compound & system & method & remark & minimum bond distance r$_{min}$(Hf–O) [Å] & d$_{max}$(Hf–O) [Å] & d(Hf–F_ads) [Å] \\
\hline
OH-terminated m-HfO$_{2}$(001) (7.6 bridging OH nm⁻²) & surface Hf atom (bonded to 6 O, and to F of the adsorbate; 1.0 Å below the adsorbate-free surface's top heavy atom) beside reacted ClF3 (split into ClF2 (on Hf and O) and F (on Hf)), adsorbate coverage of 0.95 per nm² & r²SCAN+rVV10 & other products may be lower & 2.01 & 2.34 & 1.98 \\